According to r2SCAN+rVV10, the band of the symmetric N-H stretch of NH2 bonded to N and Ru (one mode per cell) at the reacting site after the step O-Ru(EtCp)* + N2H4 → O-Ru(NHNH2)* + EtCpH (earlier: Ru(EtCp)(dmpd) binds at O-H and loses dmpd as Hdmpd; dmpd = 2,4-dimethylpentadienyl) on SiO₂(101) (α-cristobalite, 4.9 single silanols/nm²) (1.6 nm² cell) (remark: such values missed their lab check in r2SCAN+rVV10; the product may have lower forms) has a harmonic wavenumber of 3397 cm-1, an anharmonic wavenumber (Morse estimate) of 3226 cm-1 and a harmonic wavenumber with D in place of H of 2450 cm-1.